Computed values

- SiO₂ (amorphous, surface OH: 4.1 nm⁻²), band of the O-H stretch of weakly hydrogen-bonded OH bonded to Si (one mode per cell) at the reacting site after the step O-H* + SiH3(NiPr2) → O-SiH3* + HNiPr2, in-plane cell area of 1.5 nm²: PBEsol (remark: not checked against measurements; one small patch, and a learned potential made the glass; the product may have lower forms) IIR per cell (E ⊥ surface) 11 km/mol